First-principles data

At the B3LYP-D4/C-PCM level, the transition state in the aqueous oxidation of the Si-Si bond of Si(OH)-Si at a corner of a ten-atom cage cut from silicon and capped with H, as on a (111) face (a cluster model of silicon) by ClO⁻ (3 further explicit waters, etchant at 1 mol/L, one-step oxidation; at this point: 2 Si-O bonds form, Si-Si breaks and O-Cl breaks) shows an interatomic distance r(Si-Si) for the bond to the departing group of 2.358 Å, an abs(ν$_{imag}$) of 98 cm⁻¹, a length of the partially formed Si-O bond of 2.252 Å and a ∠(incoming group···central atom–leaving group) of 81 degrees.

According to B3LYP-D4/C-PCM, the third intermediate in the aqueous cleavage of the Si-Si bond of SiF2-Si on an edge of a ten-atom cage cut from silicon and capped with H, as on a (100) face (a cluster model of silicon) by NH2O⁻ (3 further explicit waters, etchant at 1 mol/L, associative path; at this point: adduct) has an interatomic distance r(Si-Si) for the bond to the departing group of 2.482 Å.